{"formula": "a regular Al-O bond near the interface of Al2O3 on As-terminated In0.5Ga0.5As(001)", "case": "1.0 Å into the amorphous Al2O3 from interface 1, the upper As-terminated (001) face of In0.5Ga0.5As against Al2O3, total charge 0, reaction: Al-O + HCl → Al-Cl + H-O", "xc": "HISS", "remark": "one path at one site in one model; the bonds that change differ from those named; an end point may not be fully relaxed; not checked against measurements", "FS energy referenced to the separated reactants, neutral site and gas-phase HCl [eV]": 0.15}